ordered Zr0.25Ti0.75O2 [Pm] was studied in HSE06, where its onset of the high-absorption region (α ≥ 10/μm) equals 4.698 eV, its R at 589 nm equals 13.74 %, its index of refraction at 589 nm equals 2.178, its k (589 nm) equals 0.000, its index of refraction at 193 nm equals 2.359 and its k (193 nm) equals 1.135.
Within TASK, Li3VS3Se [R3m] is found to have an onset of the high-absorption region (α ≥ 10/μm) of 2.704 eV, a R at 589 nm of 14.90 %, an index of refraction at 589 nm of 2.257, a k (589 nm) of 0.000, an index of refraction at 193 nm of 0.002 and a k (193 nm) of 0.933.